DFT results

Al5P2As2Sb (space group R3m, no. 160) | HSE06 | conduction-band effective mass 0.32 mₑ
Ag2Al (space group P2/m, no. 10), Hg incorporated on the Ag sublattice (HgAg) (next to 10 Ag and 2 Al), 1/16 substitution | r²SCAN | cell length a 5.012 angstrom | b 2.891 angstrom | c lattice constant 7.109 angstrom | doped-site bond distance d_avg, averaged over the 12 nearest neighbours 2.906 angstrom | ΔV/V (per-atom volumes) 1.149 %
Mg5In2Sn2, (001) film, about 12 Å thick (on the ordered crystal's own axes), with Ga for the outermost In | HSE06 | calculated energy band gap 0.00 eV
Y2NiAl4Si2 (space group C2/m), Co substituting for Ni, 1 in 4 | PBEsol | N(E) within ~0.4 eV of E_F 0.314 states/eV per atom